Calculated properties

Formula & Symmetry & Case & Functional & Remark & Result & experiment \\
\hline
trigonal In$_{3}$BN$_{3}$P & P3m1, no. 156 & - & PET-OMAD-S (machine-learned potential) & - & formation energy per atom -0.08 eV atom⁻¹ & - \\
YGaBAs3 & C2221 & - & HSE06 hybrid DFT & - & formation energy per atom -0.20 eV atom⁻¹ & - \\
CsLiSnBr4Cl2 & C2 & - & HSE06 hybrid DFT & - & calculated band gap 3.34 eV & - \\
tetragonal MnGaSn & I4mm, no. 107 & - & LDA (VWN) & - & magnetization M 0.00 Bohr magnetons per atom & - \\
tetragonal V$_{3}$MoRu$_{2}$ & P4/mmm, no. 123 & - & GGA-PBEsol & - & intrinsic resistivity at 300 K 48.7 μΩ-cm & - \\
orthorhombic Ba$_{3}$CaSe$_{4}$ & Cmmm, no. 65 & - & DFT-LDA & - & formation energy per atom -2.06 eV atom⁻¹ & - \\
tetragonal HfV$_{2}$ & I4/mmm, no. 139 & - & r2SCAN meta-GGA & - & resistivity–mean free path product in the basal plane 7.680 10⁻¹⁶ Ω m²; ρλ along the c-axis 14.28 10⁻¹⁶ Ω m² & - \\
tetragonal Sr$_{2}$BaCd & P4mm, no. 99 & - & r²SCAN+SOC & - & V/N 46.9 Å3/atom & - \\
scheelite-type BaWO$_{4}$ & - & pressure: 1.5 GPa & PET-OMat-S (machine-learned potential) & - & V/N 17.2 Å3/atom & - \\
PtAu3 & C2/m & - & HSE06 hybrid DFT & without LO-TO splitting & highest phonon wavenumber at q = 0 (without LO–TO splitting) 160 cm⁻¹ & - \\
tetragonal Zn$_{4}$SeS$_{2}$Te & I$\bar{4}$, no. 82 & +2% biaxial strain in (100), no Poisson relaxation & r2SCAN meta-GGA & without LO-TO splitting & highest phonon wavenumber at q = 0 (without LO–TO splitting) 282 cm⁻¹ & - \\
orthorhombic SrCa$_{2}$Ga$_{4}$ & Immm, no. 71 & biaxial ε$_{∥}$ = +3.6%, (001) plane & r2SCAN meta-GGA & doubtful: the k-mesh, or the interpolation on it, may be too coarse & min. Ga–1NN distance 2.536 Å & - \\
tetragonal CaPtNiGa$_{2}$ & I$\bar{4}$m2, no. 119 & - & HSEsol & - & D(E) averaged from about 0.2 eV below to about 0.2 eV above E$_{F}$ 0.303 states/eV per atom & - \\
cubic BeZn$_{3}$Te$_{4}$ & P$\bar{4}$3m, no. 215 & biaxial ε$_{∥}$ = -0.75%, (111) plane & HSE06 hybrid DFT & - & calculated band gap 2.72 eV & - \\
MgO & P63/m & - & B1WC & - & calculated min. direct gap 4.800 eV & MgO (rock-salt, Fm-3m): band gap 8.0 eV (approximate value) \\
ZnCdCu4O6 & Pmm2 & - & AM05 & - & V/N 11.0 Å3/atom & - \\
tetragonal SrPtGa$_{2}$Si & I4mm, no. 107 & constrained to the SrPtAl$_{2}$Si lattice & optB88-vdW & - & calculated band gap 0.00 eV & - \\
IrRh5Co4 & Cmmm & - & GGA-PBEsol & not the ground state & formation energy per atom 0.06 eV atom⁻¹ & - \\
GeVTe3 & R-3 & - & DFT-LDA & - & calculated band gap 0.00 eV & - \\
rhombohedral TaV$_{2}$MoO$_{6}$ & R3, no. 146 & pressure: 5 GPa & HSE06 hybrid DFT & doubtful & V/N 10.9 Å3/atom & - \\
tetragonal LiBSe$_{2}$ & I$\bar{4}$2d, no. 122 & - & SOGGA11 & - & bulk modulus B$_{0}$ 65 GPa & - \\
monoclinic VMoNbS$_{6}$ & Cm, no. 8 & - & r2SCAN meta-GGA & - & D(E) averaged from about 0.2 eV below to about 0.2 eV above E$_{F}$ 0.354 states/eV per atom & - \\
NiSi & Pmmn & +4.5% shear strain between [010] and [100] & HSE06 hybrid DFT & - & frequency of the lowest Γ-point optical mode (negative values denote imaginary frequencies) 174.4 cm⁻¹ & - \\
Cs4KRb3Te4 & P-43m & - & GGA-PBEsol & - & transverse wave speed c$_{T}$ in a polycrystalline solid 1.151 km/s; Θ$_{D}$ (elastic) 102.4 K & - \\